First-principles data

When an O vacancy near the interface of amorphous HfO2 on monolayer MoS2 (1.6 Å into the amorphous HfO2 from interface 2, at a site bonded to 3 Hf) is calculated with HISS (remark: one site in one model; shallow levels aren't counted; the defect moves or rebonds away from this site; a lower structure may be missing), the stable charge state q for all Fermi levels in the gap of the MoS2 monolayer is 2 e. We ran HSE06+D3(BJ) on interstitial O near the interface of amorphous SiO2 on monolayer MoS2 (0.1 Å into the monolayer MoS2 from interface 1, bonded to 1 S at charge 0, bonded to 1 S at charge -2) (remark: one site in one model; shallow levels aren't counted) and found that its stable charge state q for all Fermi levels in the gap of the MoS2 monolayer is 0.00 e.